First-principles data

LAK + Boltzmann transport with a constant mean free path run on YPtGe₂ (space group Immm), relaxed using the r2SCAN functional, a the shortest axis and c the longest (remark: the same calculation in r2SCAN missed its lab check; so anisotropic that a polycrystal's value can lie far from the mean) finished: apparent carrier density from the size of the mean Hall coefficient at 295 K = 0.968 ×10²² cm⁻³, Hall mobility at 295 K per nm of mean free path = 2.40 cm²/(V s)